Computed values

DFT-r2SCAN gives a Ga atom (bonded to 5 O; to 4 O without the defect; 3.79 Å from the defect) at interstitial H (charge -1; as H on metal; nearest metals Ga at 1.6 Å, Ga at 2.6 Å, Ga at 2.7 Å, Ga at 2.8 Å and Zn at 2.9 Å) in amorphous Ga-Zn mixed oxide with a molar Ga-to-Zn ratio of 5:1 (remark: such values missed their lab check; a learned potential made the glass; usually not the lowest form at this charge; the sign means little, as η is near 1) a C_Q(⁷¹Ga) of -9.3 MHz and an electric field gradient asymmetry parameter of 0.92.
LAK on r2SCAN geometries predicts that a Ga atom (bonded to 5 O; 3.18 Å from the defect) at interstitial H (charge +1; as a hydroxyl; nearest metals In at 2.5 Å, In at 2.6 Å, In at 2.8 Å, Ga at 2.8 Å and In at 3.1 Å) in amorphous In-Ga mixed oxide with a molar In-to-Ga ratio of 2:1 (remark: such values missed their lab check; a learned potential made the glass) has a C_Q(⁷¹Ga) of 16.4 MHz.
LAK on r2SCAN geometries predicts that a Ga atom (bonded to 4 O at 1.82 to 1.86 Å) (the 3rd highest in coupling of 3 such) in melt-quenched amorphous InGaZnO₄ (quench rate 3 K/ps) (defect-free, melt-quenched sample 6) (remark: such values missed their lab check; a learned potential made the glass) has a C_Q(⁷¹Ga) of -8.2 MHz.
DFT-r2SCAN predicts that a Ga atom (bonded to 4 O; 3.86 Å from the defect) at an O vacancy holding one H (charge +1; as H on metal; the missing O was bonded to 1 In, 1 Ga and 1 Zn; nearest metals Ga at 1.7 Å, In at 2.3 Å, Zn at 2.4 Å, In at 3.3 Å and Zn at 3.3 Å) in amorphous In-Ga-Zn oxide (In:Ga:Zn = 2:1:2) (remark: such values missed their lab check; a learned potential made the glass) has a C_Q(⁷¹Ga) of 27.0 MHz and an electric field gradient asymmetry parameter of 0.12.
r2SCAN with semicore states gives a Ga atom (bonded to 4 O at 1.81 to 1.88 Å) (the lower in coupling of 2 such) in amorphous In-Ga mixed oxide with a molar In-to-Ga ratio of 1:1 (defect-free, melt-quenched sample 7) (remark: such values missed their lab check; a learned potential made the glass) a C_Q(⁷¹Ga) of 17.0 MHz.
HSE06 on r2SCAN geometries gives a Ga atom (bonded to 4 O; 2.69 Å from the defect) at interstitial H (charge +1; as a hydroxyl; nearest metals Ga at 2.3 Å, Ga at 2.6 Å, Ga at 2.7 Å, Ga at 3.1 Å and Ga at 3.3 Å) in amorphous Ga-Zn mixed oxide with a molar Ga-to-Zn ratio of 2:1 (remark: such values missed their lab check; a learned potential made the glass; includes a lasting rearrangement of the glass) a C_Q(⁷¹Ga) of -13.1 MHz.
DFT-r2SCAN predicts that a Ga atom (bonded to 4 O; 3.13 Å from the defect) at an O vacancy holding two H (charge +2; as one H on metal and a hydroxyl; the missing O was bonded to 1 Ga and 3 Zn; nearest metals Zn at 1.8 Å, Zn at 1.9 Å, Ga at 2.2 Å, Zn at 2.9 Å and Ga at 3.3 Å) in amorphous In-Ga-Zn-O (In:Ga:Zn = 1:3:2) (remark: such values missed their lab check; a learned potential made the glass) has a C_Q(⁷¹Ga) of -19.9 MHz and an electric field gradient asymmetry parameter of 0.85.
LAK on r2SCAN geometries predicts that a Ga atom (bonded to 5 O at 1.86 to 1.98 Å) in amorphous In-Ga-Zn-O (In:Ga:Zn = 3:2:1) (defect-free, melt-quenched sample 7) (remark: such values missed their lab check; a learned potential made the glass; the sign means little, as η is near 1) has a C_Q(⁷¹Ga) of 8.5 MHz.
LAK on r2SCAN geometries predicts that a Ga atom (bonded to 5 O; 3.85 Å from the defect) at an O vacancy holding one H (charge +1; as H on metal; the missing O was bonded to 1 In, 1 Ga and 2 Zn; nearest metals Zn at 1.9 Å, Zn at 1.9 Å, In at 2.2 Å, Ga at 2.5 Å and Ga at 3.6 Å) in amorphous In-Ga-Zn-O (In:Ga:Zn = 1:4:1) (remark: such values missed their lab check; a learned potential made the glass; the sign means little, as η is near 1) has a C_Q(⁷¹Ga) of -8.8 MHz.
DFT-r2SCAN gives a Ga atom (bonded to 4 O; 3.79 Å from the defect) at an O vacancy with one H 4.0 Å away (charge -1; as H on metal; the missing O was bonded to 1 Ga and 2 Zn; the metals nearest to the vacant site are Zn at 1.4 Å, Zn at 1.7 Å, Ga at 2.1 Å, Ga at 3.1 Å and Zn at 3.2 Å) in amorphous Ga-Zn mixed oxide with a molar Ga-to-Zn ratio of 1:2 (remark: such values missed their lab check; a learned potential made the glass; metals trap two of the electrons, and in HSE06 such forms are almost never as stable as charge +1) a C_Q(⁷¹Ga) of -18.6 MHz and an electric field gradient asymmetry parameter of 0.66.
LAK on r2SCAN geometries predicts that a Ga atom (bonded to 4 O; 3.56 Å from the defect) at interstitial H (charge -1; as a hydroxyl; nearest metals Ga at 2.4 Å, Ga at 2.6 Å, Ga at 2.6 Å, Ga at 2.7 Å and Ga at 2.8 Å) in Ga₂O₃ in the amorphous state (remark: such values missed their lab check; a learned potential made the glass; metals trap two of the electrons; includes a lasting rearrangement of the glass) has a C_Q(⁷¹Ga) of 5.3 MHz.
DFT-r2SCAN predicts that a Ga atom (bonded to 4 O; 3.25 Å from the defect) at an O vacancy holding one H (charge -1; as H on metal; the missing O was bonded to 2 In, 1 Ga and 1 Zn; nearest metals Ga at 1.8 Å, In at 2.1 Å, In at 2.2 Å, Zn at 2.2 Å and In at 3.5 Å) in amorphous In-Ga-Zn-O (In:Ga:Zn = 5:1:3) (remark: such values missed their lab check; a learned potential made the glass; it may ionize in a larger cell; metals trap two of the electrons, and in HSE06 such forms are almost never as stable as charge +1) has a C_Q(⁷¹Ga) of 13.2 MHz and an electric field gradient asymmetry parameter of 0.15.
r2SCAN with semicore states predicts that a Ga atom (bonded to 4 O at 1.82 to 1.89 Å) (the 3rd highest in coupling of 3 such) in amorphous In-Ga-Zn-O (In:Ga:Zn = 1:2:1) (defect-free, melt-quenched sample 6) (remark: such values missed their lab check; a learned potential made the glass) has a C_Q(⁷¹Ga) of -16.4 MHz.
LAK on r2SCAN geometries predicts that a Ga atom (bonded to 4 O; 3.70 Å from the defect) at an O vacancy with one H 2.6 Å away (charge -1; as H on metal; the missing O was bonded to 3 In; the metals nearest to the vacant site are In at 1.7 Å, In at 1.8 Å, In at 2.3 Å, In at 3.1 Å and Ga at 3.4 Å) in amorphous In-Ga-Zn-O (In:Ga:Zn = 2:1:1) (remark: such values missed their lab check; a learned potential made the glass; it may ionize in a larger cell; metals trap two of the electrons, and in HSE06 such forms are almost never as stable as charge +1) has a C_Q(⁷¹Ga) of 21.7 MHz.
HSE06 on r2SCAN geometries predicts that a Ga atom (bonded to 4 O; 2.50 Å from the defect) at an O vacancy holding two H (charge +2; as one H on metal and a hydroxyl; the missing O was bonded to 1 In and 2 Ga; nearest metals Ga at 1.8 Å, In at 2.2 Å, Ga at 2.5 Å, Ga at 3.4 Å and Ga at 3.8 Å) in amorphous In-Ga-Zn-O (In:Ga:Zn = 2:3:1) (remark: such values missed their lab check; a learned potential made the glass) has a C_Q(⁷¹Ga) of 27.8 MHz.
DFT-r2SCAN predicts that a Ga atom (neighbours O at 1.81, 1.83, 1.83 and 1.88 Å; nearest metal Ga at 2.99 Å; 2.67 Å from the defect) at interstitial H (charge +1; as a hydroxyl; nearest metals Ga at 2.4 Å, Ga at 2.5 Å, Ga at 2.7 Å, Ga at 2.7 Å and In at 3.5 Å) in amorphous In-Ga mixed oxide with a molar In-to-Ga ratio of 1:5 (remark: such values missed their lab check; a learned potential made the glass; includes a lasting rearrangement of the glass) has a C_Q(⁷¹Ga) of 10.7 MHz and an electric field gradient asymmetry parameter of 0.86.